* BaTa2As2O11 in R-3m, Ge substituting for As, 25% Ge: LDA (remark: doubtful: the cell's symmetry or starting geometry may have kept it from a lower structure) largest spin moment on one atom 0.307 μB
* Ru₆NiAl₇ in R3̄, Zn incorporated on the Al sublattice (ZnAl) (next to 1 Ni and 7 Ru), sublattice concentration 1/14: PBEsol substitution energy 1.58 eV
* SnCd₂HgSe₄ in I4̄: PBEsol volume 30.4 Å³/atom
* triclinic CaSi₂O₅, Sb incorporated on the Si sublattice (SbSi) (site 5 of 5), sublattice concentration 1/8: HSE06 calculated widest gap near the Fermi level 2.562 eV, calculated gap between filled and empty levels 1.852 eV, net spin moment of the cell 1 μB, largest spin moment on one atom 0.231 μB
* orthorhombic silicon diarsenide: TASK calculated band gap 1.76 eV
* NiVO4 in C2/m, (001) surface, 12.0 Å film: PBEsol magnetic moment 0.09 μB/atom
* Si₂Se, ultrathin sheet: HSE12s ionization potential 5.32 eV
* CoNiCuSi in F4̄3m, Ir incorporated on the Co sublattice (IrCo), sublattice concentration 1/8: PBEsol substitution energy 0.05 eV
* γ-H₄NBr in P4/nmm: LDA bulk modulus 21 GPa [experiment: H4NBr (cubic, Pm-3m): bulk modulus 17.3 GPa (single crystal, 298 K)]
* HfSn₄SSe₉, P incorporated on the Se sublattice (PSe) (site 2 of 9) in a sheet, sublattice concentration 1/18: AM05 (remark: doubtful: it includes the strain energy of another functional's geometry) substitution energy 2.18 eV
* Mg₂Zn₃S₅ in Imm2: PBEsol formation energy -1.06 eV/atom
* (110)-oriented Ca₃Pd₄Bi₂ surface in C2/m, slab thickness = 8.4 Å: r2SCAN+SOC surface energy 0.83 J/m2
* Zr₂AgIn in I4/mmm, Mg incorporated on the In sublattice (MgIn), sublattice concentration 1/8: HSE06 substitution energy 1.10 eV
* Y₄Sc₃ in I4/mmm: PET-OMAD-S (machine-learned potential) bulk modulus 41 GPa
* Sr3Fe2GaO9 in P-3m1, neutral Sr vacancy (site 1 of 2), 45-atom cell, from the pure elements: r2SCAN+rVV10 formation energy 9.62 eV
* InGa4AlSb6 in Cm, (010) surface, 13.1 Å film: HSE06 ionization potential 5.07 eV